Compound; Space group; Theory; Minimum Co–F interatomic distance [Å]; Minimum Sb–F interatomic distance [Å]; Minimum Tl–F interatomic distance [Å]
trigonal TlCoSbF₆; P3, #143; r2SCAN+U; 1.99; 2.05; 2.65